With r2SCAN+rVV10, we obtain for C8H8CdN4S2 in C2/c an average QTAIM atomic volume of Cd of 15.5 Å³, an average QTAIM atomic volume of C of 11.0 Å³, an average QTAIM atomic volume of N of 16.5 Å³, an average QTAIM atomic volume of H of 5.1 Å³ and an average QTAIM atomic volume of S of 30.7 Å³.
Calculations on Ca5Ag2Bi in I4/mcm with r2SCAN yield an electric field gradient (EFG) Vzz at silver nuclei of -3.69 ×10²¹ V/m², an Ag quadrupolar asymmetry parameter ηQ of 0.06, an electric field gradient (EFG) Vzz at bismuth nuclei of 4.32 ×10²¹ V/m², a Bi quadrupolar asymmetry parameter ηQ of 0.00, a magnitude of the Bi quadrupole coupling constant of 44.1 MHz and a Bi NQR frequency ν_NQR (highest line) of 7.35 MHz.